formula & space group & method & remark & E_f [eV/atom] \\
\hline
rhombohedral Hf2RuNiSi2 & R-3m & DFT (r2SCAN) & doubtful: it includes the strain energy of another functional's geometry & -0.37 \\